Relaxed structures from a DFT study of interstitial He at the C core of the Frank partial of vacancy type in SiC (P63mc)

They can include metastable forms and reference structures, such as a clean host or a free molecule. Learned potentials proposed many of the starting structures, and made any amorphous part.

The defect in the dipole's cell (C360HeSi360, charge +2, net moment 2 μB), relaxed in r2SCAN:
721
Lattice="15.9459 -19.0004 0.0069 16.0182 19.0004 0.1043 0 0 12.3107" pbc="T T T"
Si 17.689 -13.537 0.04
C 17.711 -11.623 0.047
Si 15.937 -10.965 0.029
C 15.943 -9.073 0.034
Si 16.001 -5.935 0.049
Si 12.598 -3.37 0.046
Si 3.513 0.338 0.022
C 3.547 2.266 0.036
Si 21.259 -10.864 0.071
C 21.258 -8.985 0.066
Si 19.478 -8.424 0.057
Si 24.803 -8.038 0.071
C 19.493 -6.541 0.066
Si 21.247 -5.86 0.073
C 16.056 -4.065 0.072
C 21.266 -3.996 0.087
Si 17.818 -3.438 0.088
C 17.895 -1.565 0.122
C 12.751 -1.542 0.107
Si 11.059 -0.92 0.117
Si 16.161 -0.941 0.116
Si 21.369 -0.911 0.138
C 11.071 0.875 0.148
C 16.128 0.925 0.142
Si 14.396 1.542 0.133
C 8.969 2.837 0.12
Si 5.337 2.979 0.086
C 14.285 3.4 0.119
C 19.485 3.423 0.135
Si 10.728 3.742 0.117
Si 21.242 3.991 0.136
Si 16.029 4.055 0.121
C 5.352 4.915 0.072
C 10.678 5.593 0.101
Si 7.1 5.759 0.088
C 16.004 5.927 0.106
C 21.268 5.852 0.101
Si 12.455 6.372 0.101
Si 17.767 6.573 0.104
C 7.123 7.658 0.077
C 12.467 8.247 0.089
C 17.768 8.467 0.087
Si 10.66 8.681 0.084
Si 15.992 9.08 0.086
C 10.666 10.559 0.069
Si 9.29 1.009 0.194
He 7.296 1.052 0.217
Si 19.54 1.553 0.194
C 21.274 0.918 0.284
C 8.054 -3.373 1.31
Si 8.002 -5.271 1.419
C 25.255 0.464 1.356
C 16.752 -16.741 1.541
C 13.222 -14.038 1.528
C 9.727 -11.106 1.518
Si 13.283 -10.829 1.545
C 13.275 -8.94 1.549
C 7.95 -8.399 1.489
Si 11.527 -8.17 1.525
C 11.547 -6.29 1.523
C 6.186 -5.672 1.48
Si 9.877 -3.084 1.526
C 2.644 -2.882 1.484
Si 4.474 -2.28 1.478
Si 24.235 -1.103 1.541
Si 0.742 0.335 1.51
Si 27.175 0.531 1.503
C 18.596 -14.177 1.583
Si 15.016 -13.483 1.551
Si 20.373 -13.468 1.607
C 15.038 -11.568 1.563
C 20.391 -11.558 1.606
Si 18.597 -10.976 1.59
C 18.602 -9.084 1.591
C 23.929 -8.746 1.61
Si 16.835 -8.453 1.578
Si 22.124 -8.296 1.607
C 16.859 -6.567 1.588
C 22.127 -6.432 1.611
Si 13.366 -5.853 1.561
Si 18.624 -5.933 1.605
Si 23.874 -5.707 1.604
C 18.664 -4.062 1.624
C 13.434 -4.003 1.588
C 23.854 -3.888 1.6
Si 15.216 -3.429 1.612
Si 20.412 -3.401 1.632
Si 25.505 -2.975 1.598
C 29.111 -2.934 1.585
C 4.427 -0.322 1.578
C 30.868 -0.303 1.589
C 27.352 2.52 1.586
Si 2.618 2.907 1.567
Si 29.169 3.028 1.613
Si 23.868 3.799 1.58
C 8.015 5.216 1.634
C 23.924 5.645 1.592
C 13.363 5.831 1.642
C 18.634 5.933 1.646
Si 25.745 5.997 1.611
Si 9.77 6.097 1.637
Si 15.123 6.535 1.642
Si 20.41 6.51 1.637
C 9.795 7.976 1.625
Si 7.981 8.381 1.615
C 15.122 8.42 1.628
C 20.416 8.394 1.619
Si 23.992 8.711 1.604
Si 13.33 8.94 1.625
Si 18.656 9.082 1.622
C 13.322 10.838 1.61
C 18.648 10.985 1.61
Si 11.515 11.298 1.606
Si 22.21 11.409 1.602
Si 16.864 11.638 1.609
C 11.502 13.212 1.596
C 16.853 13.564 1.598
Si 13.222 14.087 1.592
Si 18.651 14.185 1.595
Si 14.966 16.757 1.586
C 15.311 -1.563 1.651
C 20.505 -1.542 1.669
C 10.046 -1.247 1.668
Si 13.593 -0.934 1.651
Si 18.749 -0.936 1.667
C 8.842 -0.248 1.715
C 13.572 0.91 1.675
C 18.697 0.928 1.72
Si 11.84 1.488 1.686
Si 16.963 1.561 1.686
C 6.264 2.408 1.665
Si 8.009 3.322 1.657
C 11.666 3.3 1.658
C 16.889 3.437 1.663
C 22.083 3.361 1.68
Si 13.407 3.983 1.656
Si 18.637 4.057 1.669
Si 22.164 1.517 1.863
C 7.528 -0.702 2.04
Si 6.083 0.492 2.067
Si 7.245 -2.573 2.8
Si 24.471 1.276 2.839
C 14.021 -16.689 3.048
Si 8.86 -7.877 3.024
C 8.862 -5.981 2.983
Si 5.336 -4.942 3.02
C 5.388 -2.963 2.995
Si 15.844 -16.087 3.077
C 15.897 -14.164 3.093
Si 17.69 -13.536 3.118
Si 12.371 -13.301 3.066
C 17.712 -11.623 3.125
C 12.381 -11.389 3.079
Si 15.937 -10.964 3.107
Si 21.258 -10.864 3.149
Si 10.636 -10.583 3.06
C 15.943 -9.073 3.111
C 21.257 -8.984 3.143
C 10.61 -8.694 3.059
Si 14.188 -8.376 3.093
Si 19.478 -8.424 3.135
Si 24.803 -8.038 3.149
C 14.217 -6.5 3.102
C 19.492 -6.54 3.143
C 24.807 -6.169 3.143
Si 16.001 -5.935 3.127
Si 10.693 -5.613 3.057
Si 26.528 -5.268 3.141
C 16.056 -4.065 3.15
C 10.756 -3.749 3.076
Si 12.594 -3.368 3.124
Si 23.002 -3.313 3.137
C 26.499 -3.34 3.136
Si 28.158 -2.334 3.118
C 23.164 -1.418 3.11
C 1.656 -0.312 3.056
C 28.049 -0.271 3.068
Si 3.45 0.33 3.103
Si 29.937 0.358 3.12
C 3.539 2.271 3.117
C 24.687 3.093 3.101
Si 26.531 3.323 3.13
C 26.592 5.244 3.15
Si 23.068 6.326 3.14
C 23.073 8.2 3.142
C 10.666 10.56 3.147
C 21.31 10.85 3.143
C 15.979 10.984 3.15
Si 14.178 11.552 3.146
Si 19.547 11.594 3.146
C 14.154 13.494 3.133
C 19.548 13.524 3.134
Si 15.933 14.19 3.134
C 15.903 16.12 3.126
Si 17.719 16.758 3.132
Si 21.247 -5.86 3.151
C 21.266 -3.996 3.165
Si 17.818 -3.438 3.166
C 17.895 -1.565 3.2
C 12.741 -1.538 3.187
Si 11.046 -0.917 3.203
Si 16.161 -0.94 3.193
Si 21.369 -0.911 3.216
C 11.035 0.879 3.226
C 16.129 0.925 3.221
Si 14.397 1.542 3.212
C 8.955 2.837 3.197
Si 5.321 3.04 3.169
C 14.286 3.401 3.197
C 19.485 3.423 3.213
Si 10.73 3.74 3.194
Si 21.242 3.991 3.214
Si 16.03 4.055 3.199
C 5.341 4.947 3.154
C 10.676 5.591 3.179
Si 7.1 5.767 3.167
C 16.004 5.928 3.184
C 21.268 5.852 3.179
Si 12.455 6.371 3.179
Si 17.767 6.573 3.182
C 7.123 7.663 3.156
C 12.466 8.247 3.166
C 17.767 8.467 3.164
Si 10.66 8.681 3.162
Si 21.321 8.955 3.154
Si 15.992 9.08 3.164
Si 9.239 1.007 3.305
Si 19.54 1.553 3.272
C 21.274 0.918 3.362
C 8.052 -3.373 4.399
C 25.255 0.464 4.434
Si 8.002 -5.271 4.501
Si 6.101 0.457 4.497
C 16.751 -16.741 4.622
C 13.221 -14.038 4.606
Si 15.016 -13.482 4.629
C 15.038 -11.568 4.641
C 9.727 -11.106 4.596
Si 13.283 -10.829 4.622
C 13.275 -8.94 4.626
C 7.95 -8.398 4.566
Si 11.527 -8.17 4.602
C 11.547 -6.291 4.6
Si 13.366 -5.853 4.638
C 6.186 -5.672 4.559
Si 9.871 -3.075 4.607
C 2.636 -2.887 4.56
Si 4.46 -2.281 4.556
Si 24.235 -1.103 4.619
C 4.377 -0.328 4.641
Si 0.741 0.336 4.597
Si 27.174 0.531 4.58
Si 2.616 2.908 4.65
C 18.594 -14.175 4.663
Si 20.37 -13.463 4.695
C 20.39 -11.554 4.688
Si 18.596 -10.974 4.669
C 18.601 -9.083 4.669
C 23.929 -8.745 4.688
Si 16.835 -8.452 4.656
Si 22.124 -8.296 4.685
C 16.859 -6.567 4.666
C 22.127 -6.431 4.689
Si 18.624 -5.933 4.683
Si 23.874 -5.707 4.682
C 18.664 -4.062 4.702
C 13.433 -4.003 4.664
C 23.854 -3.888 4.677
Si 15.215 -3.429 4.689
Si 20.412 -3.401 4.71
Si 25.505 -2.975 4.676
C 29.111 -2.934 4.663
C 15.31 -1.563 4.727
C 20.505 -1.542 4.747
Si 13.592 -0.934 4.727
Si 18.749 -0.936 4.745
C 30.868 -0.303 4.671
C 13.567 0.91 4.748
C 6.273 2.41 4.711
C 27.352 2.52 4.664
Si 29.169 3.029 4.69
Si 8.003 3.32 4.73
C 11.665 3.299 4.735
C 16.89 3.437 4.741
Si 23.868 3.799 4.658
Si 13.407 3.982 4.733
Si 18.638 4.057 4.747
C 8.014 5.216 4.71
C 23.925 5.645 4.669
C 13.363 5.831 4.72
C 18.635 5.933 4.724
Si 25.745 5.997 4.688
Si 9.769 6.097 4.715
Si 15.122 6.535 4.72
Si 20.41 6.51 4.715
C 9.795 7.975 4.703
Si 7.981 8.382 4.694
C 15.122 8.42 4.705
C 20.416 8.394 4.696
Si 23.992 8.712 4.681
Si 13.33 8.94 4.703
Si 18.656 9.082 4.7
C 13.322 10.838 4.688
C 18.648 10.985 4.687
Si 11.515 11.298 4.684
Si 22.21 11.409 4.68
Si 16.863 11.637 4.686
C 11.502 13.212 4.674
C 16.852 13.562 4.675
Si 13.222 14.087 4.67
Si 18.649 14.183 4.673
Si 14.966 16.757 4.665
C 10.023 -1.235 4.751
C 8.807 -0.203 4.84
C 18.698 0.928 4.798
Si 11.832 1.487 4.762
Si 16.963 1.561 4.764
C 22.083 3.361 4.758
Si 22.164 1.517 4.941
C 7.454 -0.696 5.149
Si 7.227 -2.542 5.874
Si 24.471 1.276 5.917
C 14.019 -16.689 6.126
Si 12.371 -13.301 6.144
Si 10.636 -10.583 6.138
C 10.61 -8.695 6.136
Si 8.861 -7.879 6.102
C 8.863 -5.984 6.06
Si 10.693 -5.613 6.132
Si 5.334 -4.94 6.097
C 5.38 -2.966 6.071
C 1.678 -0.309 6.139
C 28.046 -0.271 6.146
Si 15.842 -16.086 6.156
C 15.896 -14.164 6.171
Si 17.688 -13.535 6.196
C 17.71 -11.622 6.203
C 12.381 -11.39 6.157
Si 15.936 -10.964 6.185
Si 21.258 -10.862 6.227
C 15.942 -9.073 6.189
C 21.258 -8.983 6.222
Si 14.188 -8.376 6.171
Si 19.478 -8.423 6.212
Si 24.803 -8.038 6.226
C 14.217 -6.499 6.179
C 19.492 -6.54 6.221
C 24.807 -6.169 6.221
Si 16.001 -5.934 6.204
Si 21.247 -5.86 6.229
Si 26.527 -5.268 6.219
C 16.056 -4.064 6.227
C 21.266 -3.996 6.243
C 10.758 -3.749 6.151
Si 12.595 -3.367 6.201
Si 17.817 -3.438 6.243
Si 23.002 -3.313 6.214
C 26.499 -3.34 6.214
Si 28.157 -2.334 6.196
C 23.164 -1.418 6.188
Si 3.498 0.338 6.178
Si 29.933 0.358 6.198
C 3.546 2.269 6.192
Si 5.337 2.99 6.238
C 24.687 3.093 6.178
Si 26.531 3.323 6.208
C 5.348 4.923 6.229
C 26.592 5.244 6.227
Si 7.099 5.762 6.244
Si 23.067 6.326 6.217
C 7.122 7.661 6.233
C 12.466 8.246 6.244
C 23.073 8.2 6.219
C 17.767 8.467 6.242
Si 10.66 8.681 6.239
Si 21.321 8.955 6.231
Si 15.992 9.08 6.241
C 10.666 10.559 6.225
C 21.31 10.849 6.221
C 15.979 10.984 6.228
Si 14.178 11.552 6.224
Si 19.547 11.593 6.223
C 14.154 13.494 6.211
C 19.547 13.523 6.212
Si 15.934 14.191 6.212
C 15.905 16.122 6.205
Si 17.723 16.762 6.211
C 17.894 -1.565 6.277
C 12.743 -1.538 6.262
Si 11.05 -0.913 6.274
Si 16.16 -0.94 6.271
Si 21.369 -0.911 6.293
C 11.043 0.883 6.306
C 16.127 0.925 6.297
Si 14.394 1.542 6.288
Si 19.541 1.553 6.349
C 8.955 2.837 6.272
C 14.286 3.4 6.274
C 19.486 3.423 6.291
Si 10.727 3.738 6.271
Si 21.242 3.991 6.291
Si 16.029 4.055 6.276
C 10.677 5.591 6.256
C 16.004 5.928 6.261
C 21.268 5.852 6.256
Si 12.455 6.371 6.256
Si 17.767 6.573 6.259
C 21.275 0.918 6.44
Si 9.244 1.004 6.361
C 8.055 -3.377 7.469
C 25.254 0.464 7.512
C 7.95 -8.4 7.643
C 6.186 -5.673 7.636
Si 8.003 -5.273 7.575
C 2.641 -2.883 7.639
Si 4.471 -2.282 7.63
C 16.751 -16.741 7.697
C 18.594 -14.176 7.739
C 13.221 -14.038 7.684
Si 15.015 -13.483 7.707
C 15.038 -11.568 7.719
C 9.727 -11.106 7.673
Si 18.597 -10.976 7.746
Si 13.283 -10.829 7.7
C 18.602 -9.084 7.747
C 13.275 -8.94 7.704
Si 16.835 -8.453 7.733
Si 11.527 -8.17 7.679
C 16.859 -6.567 7.743
C 11.548 -6.29 7.677
Si 13.366 -5.853 7.716
C 13.433 -4.003 7.741
Si 9.877 -3.082 7.683
C 29.11 -2.935 7.74
Si 24.235 -1.103 7.697
C 4.418 -0.324 7.718
C 30.865 -0.303 7.745
Si 0.737 0.336 7.666
Si 27.174 0.531 7.658
C 27.352 2.52 7.742
Si 2.617 2.908 7.722
Si 23.868 3.799 7.736
C 23.924 5.645 7.747
Si 13.221 14.087 7.747
Si 14.965 16.757 7.741
Si 20.372 -13.467 7.763
C 20.391 -11.557 7.763
C 23.929 -8.746 7.766
Si 22.124 -8.296 7.763
C 22.128 -6.432 7.767
Si 18.624 -5.933 7.76
Si 23.874 -5.707 7.76
C 18.664 -4.062 7.779
C 23.854 -3.888 7.755
Si 15.215 -3.429 7.767
Si 20.413 -3.401 7.787
Si 25.505 -2.975 7.754
C 15.31 -1.563 7.805
C 20.505 -1.542 7.824
C 10.047 -1.245 7.828
Si 13.591 -0.934 7.805
Si 18.749 -0.936 7.822
C 13.569 0.911 7.827
Si 11.834 1.487 7.838
Si 16.963 1.561 7.84
C 6.285 2.395 7.78
Si 29.169 3.028 7.768
Si 8.011 3.32 7.804
C 11.666 3.3 7.812
C 16.889 3.437 7.818
C 22.083 3.361 7.836
Si 13.407 3.983 7.81
Si 18.637 4.057 7.824
C 8.015 5.215 7.788
C 13.363 5.831 7.797
C 18.634 5.933 7.801
Si 25.745 5.997 7.766
Si 9.77 6.096 7.792
Si 15.123 6.535 7.797
Si 20.41 6.51 7.793
C 9.795 7.975 7.78
Si 7.981 8.381 7.771
C 15.122 8.42 7.783
C 20.416 8.394 7.774
Si 23.992 8.711 7.759
Si 13.33 8.94 7.78
Si 18.656 9.082 7.778
C 13.322 10.838 7.765
C 18.648 10.985 7.765
Si 11.515 11.297 7.762
Si 22.21 11.408 7.757
Si 16.864 11.637 7.764
C 11.502 13.211 7.752
C 16.853 13.563 7.753
Si 18.65 14.184 7.75
C 8.84 -0.237 7.88
C 18.698 0.928 7.875
Si 22.164 1.517 8.019
Si 6.096 0.487 8.123
C 7.522 -0.713 8.173
Si 7.245 -2.575 8.958
Si 24.471 1.276 8.995
C 8.864 -5.987 9.137
C 5.386 -2.966 9.148
C 14.021 -16.689 9.204
Si 15.844 -16.087 9.233
C 15.897 -14.165 9.248
Si 12.371 -13.301 9.221
C 12.381 -11.39 9.235
Si 10.636 -10.584 9.215
C 10.611 -8.695 9.214
Si 14.188 -8.376 9.248
Si 8.861 -7.88 9.179
Si 10.694 -5.614 9.211
Si 5.336 -4.944 9.175
C 10.759 -3.751 9.23
C 1.655 -0.313 9.208
C 28.049 -0.271 9.224
Si 3.45 0.326 9.247
Si 17.69 -13.536 9.274
C 17.712 -11.623 9.281
Si 15.937 -10.965 9.262
Si 21.259 -10.865 9.305
C 15.943 -9.073 9.267
C 21.258 -8.985 9.299
Si 19.478 -8.424 9.29
Si 24.803 -8.038 9.304
C 14.217 -6.5 9.256
C 19.493 -6.541 9.299
C 24.807 -6.169 9.299
Si 16.001 -5.935 9.282
Si 21.247 -5.86 9.307
Si 26.528 -5.268 9.297
C 16.056 -4.065 9.304
C 21.266 -3.996 9.32
Si 12.595 -3.368 9.279
Si 17.818 -3.438 9.321
Si 23.002 -3.313 9.292
C 26.499 -3.34 9.291
Si 28.158 -2.334 9.274
C 12.745 -1.539 9.343
C 23.164 -1.418 9.266
Si 16.161 -0.94 9.347
Si 29.936 0.358 9.276
C 3.543 2.267 9.265
C 8.957 2.833 9.345
Si 5.331 3.021 9.311
C 24.686 3.093 9.256
Si 26.531 3.323 9.286
Si 10.73 3.738 9.347
C 5.346 4.934 9.302
C 26.592 5.244 9.305
C 10.677 5.591 9.334
Si 7.102 5.763 9.321
C 16.004 5.928 9.339
C 21.268 5.852 9.334
Si 23.068 6.326 9.295
Si 12.455 6.371 9.334
Si 17.767 6.573 9.337
C 7.123 7.66 9.311
C 12.467 8.246 9.322
C 23.073 8.2 9.297
C 17.767 8.467 9.32
Si 10.66 8.681 9.317
Si 21.321 8.954 9.309
Si 15.992 9.079 9.319
C 10.666 10.559 9.303
C 21.31 10.849 9.298
C 15.979 10.984 9.305
Si 14.178 11.552 9.302
Si 19.547 11.593 9.301
C 14.153 13.493 9.289
C 19.548 13.523 9.289
Si 15.933 14.189 9.29
C 15.902 16.12 9.281
Si 17.718 16.757 9.287
C 17.895 -1.566 9.354
Si 11.051 -0.919 9.359
Si 21.369 -0.911 9.371
C 11.042 0.878 9.382
C 16.13 0.925 9.374
Si 14.398 1.542 9.364
Si 19.54 1.553 9.427
C 14.286 3.4 9.351
C 19.485 3.423 9.368
Si 21.242 3.991 9.369
Si 16.03 4.055 9.354
C 21.274 0.918 9.517
Si 9.245 1 9.451
C 8.058 -3.389 10.548
Si 6.097 0.428 10.561
C 25.255 0.464 10.589
C 7.95 -8.399 10.721
C 6.186 -5.674 10.714
Si 8.005 -5.28 10.654
C 2.634 -2.889 10.714
Si 4.458 -2.287 10.707
Si 27.174 0.531 10.736
C 16.754 -16.742 10.776
C 18.596 -14.178 10.817
C 13.221 -14.038 10.761
Si 15.016 -13.483 10.784
Si 20.375 -13.472 10.847
C 15.038 -11.568 10.796
C 20.392 -11.56 10.842
C 9.727 -11.106 10.751
Si 18.598 -10.977 10.824
Si 13.283 -10.83 10.778
C 18.602 -9.085 10.824
C 13.276 -8.94 10.781
C 23.929 -8.746 10.844
Si 16.835 -8.453 10.811
Si 22.124 -8.296 10.84
Si 11.527 -8.171 10.757
C 16.859 -6.567 10.821
C 22.127 -6.432 10.844
C 11.548 -6.292 10.755
Si 13.366 -5.854 10.793
Si 18.624 -5.933 10.838
Si 23.874 -5.707 10.838
C 13.435 -4.004 10.819
C 23.853 -3.888 10.833
Si 15.216 -3.429 10.844
Si 9.874 -3.079 10.761
Si 25.505 -2.975 10.831
C 29.111 -2.934 10.818
Si 24.235 -1.103 10.774
C 4.378 -0.335 10.78
C 30.87 -0.303 10.827
Si 0.746 0.335 10.752
C 27.352 2.52 10.819
Si 2.62 2.905 10.802
Si 29.169 3.028 10.846
Si 23.868 3.799 10.813
C 23.924 5.645 10.825
Si 25.745 5.997 10.844
Si 7.982 8.381 10.849
Si 23.992 8.711 10.837
C 13.322 10.838 10.843
C 18.648 10.985 10.843
Si 11.515 11.297 10.839
Si 22.209 11.408 10.835
Si 16.863 11.637 10.842
C 11.502 13.211 10.829
C 16.851 13.561 10.83
Si 13.222 14.087 10.825
Si 18.648 14.182 10.827
Si 14.967 16.757 10.82
C 18.664 -4.062 10.857
Si 20.412 -3.401 10.865
C 15.313 -1.564 10.882
C 20.505 -1.542 10.902
C 10.032 -1.24 10.908
Si 13.596 -0.935 10.882
Si 18.749 -0.936 10.9
C 13.575 0.91 10.901
Si 11.843 1.488 10.913
Si 16.963 1.561 10.919
C 6.273 2.39 10.85
Si 8.01 3.314 10.88
C 11.666 3.299 10.89
C 16.889 3.437 10.896
C 22.083 3.361 10.913
Si 13.407 3.983 10.888
Si 18.637 4.057 10.902
C 8.016 5.212 10.864
C 13.363 5.831 10.875
C 18.634 5.933 10.879
Si 9.77 6.096 10.87
Si 15.123 6.535 10.875
Si 20.41 6.51 10.87
C 9.795 7.975 10.858
C 15.122 8.42 10.861
C 20.416 8.394 10.852
Si 13.33 8.94 10.858
Si 18.656 9.081 10.855
C 8.811 -0.209 10.983
C 18.697 0.928 10.953
Si 22.164 1.517 11.096
C 7.456 -0.734 11.212
Si 7.228 -2.549 12.011
Si 24.471 1.276 12.073
C 8.864 -5.986 12.217
C 5.379 -2.966 12.224
C 14.021 -16.689 12.281
Si 15.844 -16.087 12.31
C 15.897 -14.164 12.325
Si 12.371 -13.301 12.299
C 12.381 -11.39 12.312
Si 10.636 -10.584 12.293
C 10.61 -8.695 12.292
Si 14.188 -8.376 12.326
Si 8.861 -7.88 12.258
C 14.217 -6.5 12.335
Si 10.694 -5.615 12.288
Si 5.334 -4.941 12.252
C 10.76 -3.751 12.306
C 23.164 -1.418 12.343
C 1.688 -0.309 12.294
C 28.048 -0.271 12.301
C 24.687 3.093 12.334
C 24.807 -6.169 12.376
Si 26.528 -5.268 12.374
Si 23.002 -3.313 12.37
C 26.499 -3.34 12.369
Si 28.157 -2.334 12.352
Si 29.935 0.358 12.353
Si 26.531 3.323 12.364
C 26.592 5.244 12.383
Si 23.067 6.326 12.373
C 23.073 8.2 12.375
Si 21.321 8.954 12.387
C 21.31 10.849 12.376
C 15.979 10.984 12.383
Si 14.179 11.552 12.38
Si 19.546 11.593 12.379
C 14.154 13.494 12.367
C 19.546 13.522 12.367
Si 15.935 14.191 12.368
C 15.906 16.122 12.36
Si 17.726 16.762 12.367
